Simulation summary

When tetragonal CsKMnCl₄Br₂ [I-4m2, No. 119] is calculated with HSE06 hybrid DFT (remark: doubtful: it includes the strain energy of another functional's geometry), the ΔE_mix vs. I4/mmm K₂MnCl₄Br₂ and I4/mmm Cs₂MnCl₄Br₂ is 6.691 meV/atom.